According to GIPAW in r²SCAN-L, on the structure from r²SCAN, tetragonal CaLaAlO₄ (I4mm) (element: Al) has a mean ²⁷Al isotropic chemical shift δ_iso of 9 ppm and a maximum span Ω of the ²⁷Al magnetic shielding tensor of 4 ppm.